First-principles data

| crystal | symmetry | system | theory | remark | result |
|---|---|---|---|---|---|
| TaSnPt2Se8 | Pm | sheet, 2 layers thick | optPBE-vdW | - | cleavage energy 0.33 J/m2 |
| YFe4Sn6 | - | (001) film, ca. 9 Å thick, in the ordered crystal's own setting, outermost Sn sites occupied by Pb | DFT (r2SCAN) | doubtful | workfunction 4.11 eV |